Computed values

When one NH3 molecule in a-SiO2 (lowest-energy site in one cell, centered 2.29 Å from the nearest atom of the pristine glass, shortest contact H–O 1.88 Å) is calculated with r2SCAN on r2SCAN+rVV10 geometries (remark: not checked against measurements; a learned potential made the glass), the incorporation energy relative to the isolated gas species (negative if bound) is -0.29 eV.